DFT results

- Co2RuHf3 (space group No. 164): PBEsol+DMFT largest lasting moment of a d shell in the paramagnet 0.654 μB, largest instantaneous moment of a d shell 1.519 μB, mass enhancement of the quasiparticles 1.788
- TiSb3P (space group No. 6), uniaxial [010] strain of +2%: PBEsol+DMFT largest lasting moment of a d shell in the paramagnet 0.332 μB, largest instantaneous moment of a d shell 1.668 μB, mass enhancement of the quasiparticles 1.214
- MnAgIn2Te4 (space group I-42m), -3% biaxial strain in the (001) plane: PBEsol+DMFT largest lasting moment of a d shell in the paramagnet 3.877 μB, largest instantaneous moment of a d shell 3.942 μB
- CrTa2Ba3O9 (space group No. 164), uniaxial [0001] strain of +2%: PBEsol+DMFT largest lasting moment of a d shell in the paramagnet 2.796 μB, largest instantaneous moment of a d shell 2.950 μB
- GaCoRhHf (space group No. 216), +3.6% [110]/[001] shear strain: PBEsol+DMFT largest lasting moment of a d shell in the paramagnet 0.571 μB, largest instantaneous moment of a d shell 1.483 μB, mass enhancement of the quasiparticles 1.765
- LaMn2Si2N (space group Cmmm), -0.5% uniaxial strain along [100]: PBEsol+DMFT largest lasting moment of a d shell in the paramagnet 1.975 μB, largest instantaneous moment of a d shell 2.586 μB
- PtPdFeMg (space group No. 47): PBEsol+DMFT largest lasting moment of a d shell in the paramagnet 2.843 μB, largest instantaneous moment of a d shell 2.955 μB
- RuCa3S6 (space group No. 167): PBEsol+DMFT largest lasting moment of a d shell in the paramagnet 0.286 μB, largest instantaneous moment of a d shell 1.533 μB, mass enhancement of the quasiparticles 1.123
- PtPd4Mn (space group No. 12), +1% isotropic strain within the (001) plane: PBEsol+DMFT largest lasting moment of a d shell in the paramagnet 4.092 μB, largest instantaneous moment of a d shell 4.169 μB
- YCo (space group Cmcm), -3% uniaxial strain along [100]: PBEsol+DMFT largest lasting moment of a d shell in the paramagnet 0.248 μB, largest instantaneous moment of a d shell 1.453 μB, mass enhancement of the quasiparticles 1.408
- InPd2Pt3 (space group No. 70): PBEsol+DMFT largest lasting moment of a d shell in the paramagnet 0.020 μB, largest instantaneous moment of a d shell 0.707 μB, mass enhancement of the quasiparticles 1.016
- RuCs2Cl5Br (space group No. 107): PBEsol+DMFT largest lasting moment of a d shell in the paramagnet 1.758 μB, largest instantaneous moment of a d shell 2.140 μB
- PtCoMnMg (space group No. 131): PBEsol+DMFT largest lasting moment of a d shell in the paramagnet 3.566 μB, largest instantaneous moment of a d shell 3.715 μB
- Pt2MnSc (space group No. 123), -3.6% biaxial strain parallel to (001), zero out-of-plane strain: PBEsol+DMFT largest lasting moment of a d shell in the paramagnet 3.476 μB, largest instantaneous moment of a d shell 3.637 μB
- Pd2PtNi3 (space group R-3m): PBEsol+DMFT largest lasting moment of a d shell in the paramagnet 0.474 μB, largest instantaneous moment of a d shell 1.062 μB, mass enhancement of the quasiparticles 2.118
- ZrVCN (space group No. 99), in the unit cell of TiZrCN: PBEsol+DMFT largest lasting moment of a d shell in the paramagnet 1.120 μB, largest instantaneous moment of a d shell 1.988 μB, mass enhancement of the quasiparticles 2.206
- ordered Zr1.5Ti1.5Sn (space group No. 187): PBEsol+DMFT largest lasting moment of a d shell in the paramagnet 0.308 μB, largest instantaneous moment of a d shell 1.690 μB, mass enhancement of the quasiparticles 1.214
- RuZrSi (space group No. 189), uniaxial [11-20] strain of +1.5%: PBEsol+DMFT largest lasting moment of a d shell in the paramagnet 0.117 μB, largest instantaneous moment of a d shell 1.487 μB, mass enhancement of the quasiparticles 1.087
- VMoS2Se2 (space group C2/m): PBEsol+DMFT largest lasting moment of a d shell in the paramagnet 0.283 μB, largest instantaneous moment of a d shell 1.867 μB, mass enhancement of the quasiparticles 1.248
- Cd2In3MnS8 (space group R-3m): PBEsol+DMFT largest lasting moment of a d shell in the paramagnet 3.962 μB, largest instantaneous moment of a d shell 4.087 μB
- MoCdN2 (space group No. 186): PBEsol+DMFT largest lasting moment of a d shell in the paramagnet 0.053 μB, largest instantaneous moment of a d shell 1.667 μB, mass enhancement of the quasiparticles 1.043
- Cr6Fe7 (space group No. 166), +1% isotropic strain within the (0001) plane: PBEsol+DMFT largest lasting moment of a d shell in the paramagnet 0.736 μB, largest instantaneous moment of a d shell 2.282 μB, mass enhancement of the quasiparticles 1.637
- NiPdCo4 (space group No. 8): PBEsol+DMFT largest lasting moment of a d shell in the paramagnet 1.178 μB, largest instantaneous moment of a d shell 1.734 μB, mass enhancement of the quasiparticles 2.683
- NiCo4Ru (space group No. 156): PBEsol+DMFT largest lasting moment of a d shell in the paramagnet 0.820 μB, largest instantaneous moment of a d shell 1.630 μB, mass enhancement of the quasiparticles 1.983
- NiPt2Fe (space group No. 123), +1.5% isotropic strain within the (001) plane: PBEsol+DMFT largest lasting moment of a d shell in the paramagnet 2.841 μB, largest instantaneous moment of a d shell 2.998 μB
- Al3CuLiNiZr3 (space group No. 190), at 3 GPa: PBEsol+DMFT largest lasting moment of a d shell in the paramagnet 0.000 μB, largest instantaneous moment of a d shell 0.998 μB, mass enhancement of the quasiparticles 1.010
- ZrNbSnS6 (space group P3m1): PBEsol+DMFT largest lasting moment of a d shell in the paramagnet 0.257 μB, largest instantaneous moment of a d shell 1.683 μB, mass enhancement of the quasiparticles 1.191
- CrRuBr6 (space group C2/m): PBEsol+DMFT largest lasting moment of a d shell in the paramagnet 3.921 μB, largest instantaneous moment of a d shell 4.031 μB
- PtCoSi2 (space group No. 26): PBEsol+DMFT largest lasting moment of a d shell in the paramagnet 0.068 μB, largest instantaneous moment of a d shell 1.314 μB, mass enhancement of the quasiparticles 1.159
- AuNi3C (space group No. 221): PBEsol+DMFT largest lasting moment of a d shell in the paramagnet 0.195 μB, largest instantaneous moment of a d shell 1.060 μB, mass enhancement of the quasiparticles 1.578
- Sn2AuNi3 (space group No. 191): PBEsol+DMFT largest lasting moment of a d shell in the paramagnet 0.103 μB, largest instantaneous moment of a d shell 0.973 μB, mass enhancement of the quasiparticles 1.417
- FeCo (space group No. 12), +1.5% isotropic strain within the (001) plane: PBEsol+DMFT largest lasting moment of a d shell in the paramagnet 0.725 μB, largest instantaneous moment of a d shell 1.972 μB, mass enhancement of the quasiparticles 1.805